Calculated properties

SOGGA predicts that tetragonal CoPt4Ge3 (cobalt platinum germanide) (I4/mmm) (fixed CoPt4Cu3 cell) has a density of states within about 0.4 eV of the Fermi level of 0.735 states/eV per atom and a largest spin moment on one atom of 0.862 μB. GGA-PBEsol gives monoclinic Ni2Co2Ti3ZrGe4 (Pm) (external pressure of 4.5 GPa) a density of states within about 0.4 eV of the Fermi level of 0.728 states/eV per atom. HSE predicts that orthorhombic Ti-Nb-Ir compound Ti5NbIr6 (Immm) (fixed Ti5NbCo6 cell) has a density of states within about 0.4 eV of the Fermi level of 0.382 states/eV per atom. r²SCAN predicts that monoclinic MoWPt4Si6 (molybdenum tungsten platinum silicide) (Pm) (-3% (001) biaxial strain, out-of-plane dimension fixed) has a density of states within about 0.4 eV of the Fermi level of 0.190 states/eV per atom, an energy relative to the unstrained cell of 46.23 meV/atom and a mean in-plane stress, positive in tension of -17.91 GPa.